Computed values

formula  symmetry  system  theory  result
trigonal Si2CGe  P3m1  P_Si (3-fold site), 1 out of 18  DFT (r2SCAN)  substitution energy 0.9 eV
rhombohedral zinc germanium nitride(11-20) slab  R3m  6.4 Å thin film  DFT (r2SCAN)  electron affinity 4.7 eV
tetragonal Cs2HgO2  I4/mmm  neutral Va_Cs, 25-atom supercell at -2% (001) epitaxial strain  DFT-LDA  net spin moment of the cell 1 μB; largest spin moment on one atom 0.098 μB
delta′-niobium mononitride(10-10) slab  -  12.9 Å thin film  DFT (PBE)  surface energy 2.2 J/m²